| crystal | symmetry | system | functional | theoretical band gap [eV] |
|---|---|---|---|---|
| HfCoSi | Pnma | (010) surface, 3.8 Å film | HSE06 | 0.0 |
| HgAg<sub>2</sub>Pd<sub>4</sub> | Immm | - | HSE06 | 0.0 |